First-principles data

We ran r2SCAN with HSE06 band edges on the point defect P_Si in wurtz-stannite Cu2MgS4Si and found that its unpaired electrons (charge +1) is 0.00, its unpaired electrons (charge 0) is 1, its unpaired electrons (charge -1) is 0.00 and its unpaired electrons (charge -2) is 1. We ran DFT-HSE06 on the Ta_Hf–Sr_Hf center in ferroelectric orthorhombic HfO2 and found that its binding energy (positive if they attract) (Fermi level at mid-gap) is 0.53 eV and its binding energy (positive if they attract) (between neutral defects) is 3.73 eV. We ran DFT-HSE06 on the point defect Mg_W in cubic double perovskite Ba2MgO6W and found that its transition level above valence band (0/-1) is 1.18 eV, its transition level below conduction band (0/-1) is 3.14 eV, its transition level above valence band (-1/-3) is 1.66 eV, its transition level below conduction band (-1/-3) is 2.66 eV, its transition level above valence band (-3/-4) is 2.12 eV and its transition level below conduction band (-3/-4) is 2.19 eV. When an intermetallic SmTl3(111) slab (space group Pm-3m, #221) (outermost layer SmTl3, subsurface SmTl3) is calculated with DFT-r2SCAN, the work function is 3.74 eV. We ran DFT-r2SCAN on the Ge_Si–C_Si center in beta-N4Si3 and found that its lowest energy found relative to the nearest pair (charge 0, 3.89 Å apart) is 0.18 eV. When a double perovskite Ba2NbO6Sc(111) slab (outermost layer half a plane of Sc, subsurface BaO3, from the bulk band edges) is calculated with DFT-HSE06, the ionization energy is 4.18 eV. We ran r2SCAN+U on the (11-1) surface of CaWF5 (space group C2/c) (ending in half a plane of W over 2 F) and found that its surface energy is 0.82 J/m². When the (010) surface of Ca6Zn2O (calcium zinc oxide) (space group P21/c, #14) (outermost layer Ca, subsurface Ca and Zn) is calculated with DFT-r2SCAN, the surface energy is 0.56 J/m².